PtI3Cl (P-1); HSE06; theoretical VBM–CBM gap 1.5 eV
MnBi₂Te₃I₂ (R3̄m, rhombohedral); r2SCAN+rVV10; theoretical VBM–CBM gap 1.4 eV